{"compound": "MoSSe bilayer sliding from AbA BcB to AbA CaC stacking, lower layer Se-Mo-S and upper layer S-Mo-Se from the bottom", "system": "under a vertical pressure of 2 GPa, sites lettered from the bottom, anions in capitals", "method": "r2SCAN+rVV10", "remark": "not checked against measurements", "energy of a shear domain wall (Frenkel-Kontorova model) [eV/nm]": 1.214, "energy of a tensile domain wall (Frenkel-Kontorova model) [eV/nm]": 1.966, "width of a tensile domain wall (Frenkel-Kontorova model) [nm]": 4.87}